First-principles data

1. InAlB4N6 (P3m1, no. 156), Zn_Al center, 1/4 substitution: r2SCAN+rVV10 substitution energy E_sub 3.3 eV
2. YCuIn (P-62m, no. 189): HSE06 electronic DOS in a window of about ±0.4 eV centered on the Fermi energy 0.382 states/eV per atom